## Mg6RhAg2 in P-3m1, (0001) surface, 8.7 Å film
PBEsol results
surface energy: 0.95 J m⁻²

## SrNiS3 in P63/mmc, hexagonal
TASK results
electronic density of states near the Fermi level (within about 0.4 eV): 0.375 states/eV per atom

## Au2Zn2Al in P2/c, monoclinic
AM05 results
electronic density of states near the Fermi level (within about 0.4 eV): 0.282 states/eV per atom

## Au3Ag2Zn2 in C2/m
r2SCAN+D3(BJ)-ATM+SOC results
electronic density of states near the Fermi level (within about 0.2 eV): 0.259 states/eV per atom